First-principles data

Q: What does HSE06+D3 give for CuAs2O6 [P-1] (-0.8% uniaxial strain along [010])?
A: The longest distance from Cu to its first shell of neighbours is 1.998 Å and the mean transverse strain is 0.243 %.

Q: What does DFT (r2SCAN) give for orthorhombic Cu4Ti2HfSi4 [Imm2] (+0.5% biaxial strain parallel to (010))?
A: The longest distance from Cu to its first shell of neighbours is 2.464 Å and the strain normal to the (010) plane is -0.442 %.